DFT results

Calculations on the reaction Si-C + CH3OH → Si-OCH3 + H-C of one molecule with one Si-C bond in amorphous SiOCN with 11% H (modelled as Si40O40N18C10H14) (at one 1.91 Å bond picked for a low transition state, with the attacked Si bonded to 1 O and 3 C, and the leaving C to 4 Si at angles of 106°, 107° and 122° to the bond) with rev-vdW-DF2 on r2SCAN+rVV10 geometries (remark: the same calculation in r2SCAN+rVV10 missed its lab check on reaction energies; the glass is a bond-switching model) yield a ΔE$_{rxn}$ (vs. free molecule + empty glass, negative = favourable) of 0.34 eV.
Calculations on surface I-transfer reaction Al(N(CH$_3$)$_2$)3* + ZrI$_4$* → Al(N(CH$_3$)$_2$)3I* + ZrI$_3$* on ZrAl$_3$(110) (D023 structure, Al-terminated) with optB88-vdW//rev-vdW-DF2 (remark: this method puts whole depositions too far uphill) yield a reaction energy for separately adsorbed reactants and products of 0.64 eV.